DFT results

* SiC [P63mc], (10-10) surface, 6H polytype, 16.0 Å slab, relaxed in the 1×1 cell, a cut that shares one atomic plane's atoms between the two sides, with Si and C outermost on both sides, for the Si atom 0.76 Å below the outermost atom: DFT-r2SCAN (remark: may depend on the slab's thickness) outward relaxation relative to the bulk-terminated position 0.02 Å, in-plane displacement from the bulk position 0.07 Å, Bader charge 2.06 e, shortest Si-C interatomic distance 1.877 Å, on-site magnetic moment m 0.27 μB
* TiN [Fm-3m], A step (close-packed, with a square microfacet) on the Ti-ended (111) surface, unreconstructed, one layer high, from the vicinal (335) surface with terraces 9.5 Å wide, second lowest-energy edge termination in PBEsol at midway chemical potentials, whose least coordinated atom is Ti with 3 neighbours, with 0.33 more N atoms per period than the crystal and its terraces would have, for the Ti atom with 5 neighbours within 2.53 Å: DFT-PBEsol outward relaxation perpendicular to the vicinal surface relative to the bulk-terminated position -0.04 Å, average bond length change relative to bulk -0.6 %, centre of the occupied d band (εd − EF) -3.17 eV